Task: estimate the HISS result for ordered In₀.₂₅Ga₀.₂₅Al₀.₅N(010) surface (C2/m, no. 12) (6.0 Å film).
Answer: ionization potential (IP) 5.41 eV

Q: What does PBEsol give for cubic Rb₃Bi(110) surface (Fm3̄m, no. 225) (6.3 Å film)?
A: The ionization potential (IP) is 2.16 eV.

Task: estimate the HSE12s result for the (100) surface of Mg3S2Se (Immm) (3.7 Å film).
Answer: ionization potential (IP) 6.17 eV

Q: What does HSEsol give for a neutral vacancy on the fluorine sublattice (V_F) in a sheet of ZrF₄ (40-atom cell)?
A: The ionization potential (IP) is 3.73 eV.